Simulation summary

trigonal CuYS$_{2}$ (space group P3m1), reaction: anode_Li; the RPA on a reaction (on r2SCAN's orbitals, with some energies from r2SCAN) (remark: from its rivals); mean voltage with Li down to 0.05 V by the RPA 0.81 V